DFT results

With hybrid DFT (HSE06), we obtain for the Zr-Ge pair (Zr$_{\mathrm{Al}}$–Ge$_{\mathrm{Al}}$) in AlN (aluminum nitride) (charge -1, spin 1/2, about Cs symmetry, nucleus: Al with 4 N at 1.88 to 1.90 Å, 5.3 Å from the atom with the most spin, mean of 2 alike) (remark: the isotropic part lacks core polarization) a principal ²⁷Al hyperfine value (smallest in size) of 7.88 MHz, a principal ²⁷Al hyperfine value (middle in size) of 7.92 MHz and a principal ²⁷Al hyperfine value (largest in size) of 9.67 MHz.